Simulation summary

* ordered Al$_{0.5}$Ga$_{0.5}$Te$_{0.5}$Se$_{0.25}$S$_{0.25}$, 2D form: PBE0@PBE calculated VBM–CBM gap 3.02 eV